We ran DFT-r2SCAN on In substituting for Si (next to 7 Co and 1 Pt) in Co3Pt2NiSi3 [P3m1] (1 in 12) and found that its unit-cell parameter a is 3.845 angstrom, its c is 9.431 angstrom, its average nearest-neighbor distance at the 8-coordinate dopant site is 2.508 angstrom and its change in cell volume per atom is 2.566 %.